Formula & Space group & Theory & Result \\
\hline
tetragonal Ti$_{2}$Ag$_{3}$ & P4/nmm, no. 129 & r2SCAN & modulus of rigidity 45.0 GPa; modulus of elasticity in tension 121 GPa; Poisson's ratio ν 0.34; ρ 8.24 g/cm³; K 124 GPa; universal elastic anisotropy index 4.6 \\
triclinic BaDyFe$_{4}$O$_{7}$ & P1, no. 1 & r²SCAN+U & average electron effective mass 7.70 m0 \\
monoclinic P$_{4}$ON$_{6}$ & Pc, no. 7 & r2SCAN & P 3p electron count per atom (filled states) 1.4; barycentre of the filled part of the P 3p band referenced to the valence band edge E$_{v}$ -7.10 eV; O 2p electron count per atom (filled states) 4.7; barycentre of the filled part of the O 2p band referenced to the valence band edge E$_{v}$ -5.26 eV; N 2p electron count per atom (filled states) 4.3; barycentre of the filled part of the N 2p band referenced to the valence band edge E$_{v}$ -3.77 eV \\
Y2NiIr4Si3 & P-4m2 & r2SCAN & Fermi-level DOS including spin-orbit effects 0.54 per eV per atom; atomisation energy per atom including spin-orbit effects 6.22 eV atom⁻¹ \\
monoclinic YAg$_{3}$Zn & P2$_{1}$/m, no. 11 & r2SCAN & CIELAB lightness 88; CIELAB a* -1; CIELAB b* 5; CIELAB chroma C* 5 \\
orthorhombic AgAu$_{5}$ & Amm2, no. 38 & r2SCAN & mean atomic volume 17.5 Å³/atom \\
tetragonal Na$_{6}$PbO$_{5}$ & I4mm, no. 107 & r2SCAN & hole effective mass m$_{h}$* in the (001) plane 3.0 m0; hole mass parallel to the c-axis 12 m0 \\
monoclinic Cs$_{3}$PuO$_{4}$(OH)$_{2}$·H$_{2}$O & P2$_{1}$/c, no. 14 & r²SCAN shifted to the HSE06 gap & direct absorption onset at α = 1 μm⁻¹ 4.18 eV; computed blueshift of the absorption onset from the bandgap 0.42 eV; direct absorption onset at α = 10 μm⁻¹ 4.26 eV; 589 nm absorption coefficient due to k-conserving transitions 0.00 per μm; ideal PCE at 0.5 μm absorber thickness (direct transitions only) 0.0 % \\